DFT results

| Compound | Space group | Functional | Result |
|---|---|---|---|
| BeB3O5F | #7 | r2SCAN meta-GGA | ρ_calc 2.69 g/cc; cohesive energy per atom 6.39 eV per atom |
| Ag2ZrSe3 | C2/m | HSE06 hybrid DFT | computed smallest direct gap 1.11 eV |
| Cs2NiPdF6 (cesium nickel palladium fluoride) | #225 | DFT (PBE) | maximum atomic magnetic moment μ_max 1.43 μB; μ_0M_s 0.00 T |
| Cs2KAgF6 double perovskite | - | DFT (PBE) | E_f -2.15 eV per atom |